Calculated properties

Calculations on the (022̄1) surface of rhombohedral Ir₃Se₈ (iridium selenide) in R3̄ with PET-MAD yield an adsorption energy of whole H2 by a learned potential, which relaxed the structures of -0.26 eV.
Calculations on monoclinic Ca-Ir-Al compound Ca₂Ir₂Al(111̄) in C2/c with PET-MAD yield an adsorption energy of whole H2 by a learned potential, which relaxed the structures of -0.06 eV.